Calculated properties

According to GGA-PBEsol, neutral Ge_Pd (site 2 of 5) in Pd12Ag3Ge in P4/mmm (32-atom cell, from the pure elements) has a formation energy of -0.7 eV.

At the HSE level, neutral V_S (next to 6 Sc) in YSc3C2S2 in P3m1 (32-atom cell, from the pure elements) (remark: doubtful: it includes the strain energy of another functional's geometry) shows a formation energy of 4.6 eV.

At the MS-B86bl level, neutral V_Al in ScRhGaAl4 in P4/mmm (28-atom cell, from the pure elements) (remark: doubtful: it includes the strain energy of another functional's geometry) shows a formation energy of 1.8 eV.

According to HSE, a neutral Mn vacancy in YMnRuC2 in I-4m2 (25-atom cell, from the pure elements) (remark: doubtful: it includes the strain energy of another functional's geometry) has a formation energy of 0.3 eV.

At the r²SCAN level, a neutral Mo vacancy in Ta2MoAlN2 in P21/m (24-atom cell, from the pure elements) shows a formation energy of 1.7 eV.

According to r2SCAN+rVV10, neutral W_Mn (site 1 of 4) in ordered W0.75Mo0.25Mn2 in P3m1 (36-atom cell, from the pure elements) has a formation energy of 0.9 eV.

At the GGA-PBEsol level, neutral V_As (site 2 of 2) in Al3PAsSb in P3m1 (48-atom cell, from the pure elements) (remark: doubtful) shows a formation energy of 3.2 eV.

At the r²SCAN level, neutral Pd_Ge in La3PdSn3Ge2 in P31m (27-atom cell, from the pure elements) shows a formation energy of -0.8 eV.

According to GGA-PBEsol, neutral V_O (site 6 of 6) in SrBiNO5 in P1 (32-atom cell, from the pure elements) has a formation energy of 1.5 eV.

According to r²SCAN, neutral Se_Te in SrAl2Se2Te2 in Cccm (28-atom cell, from the pure elements) has a formation energy of -0.8 eV.

According to r2SCAN+SOC, neutral Zn_i in ordered Cd0.75Zn0.25S in Amm2 (32-atom cell, from the pure elements) (remark: doubtful: it includes the strain energy of another functional's geometry) has a formation energy of 2.4 eV.

At the GGA-PBEsol level, neutral V_Sc (12-fold site) in Sc4CoSb in C2/c (24-atom cell, from the pure elements) shows a formation energy of 2.0 eV.

According to r2SCAN+D4, neutral P_Ga (site 4 of 4) in Ga6N5P in R3 (24-atom cell, from the pure elements) (remark: doubtful: it includes the strain energy of another functional's geometry) has a formation energy of 3.9 eV.

At the GGA-PBEsol level, a neutral La vacancy (site 3 of 3) in La5Ir2O12 in C2/m (38-atom cell, from the pure elements) shows a formation energy of 10.3 eV.

At the TPSS level, a neutral Sn vacancy in ZrRu2Sn in Fm-3m (32-atom cell, from the pure elements) (remark: doubtful: it includes the strain energy of another functional's geometry) shows a formation energy of 5.9 eV.

According to PET-OMat-S (machine-learned potential), neutral V_Cl in MgInCl3 in Pm-3m (40-atom cell, from the pure elements) has a formation energy of 3.1 eV.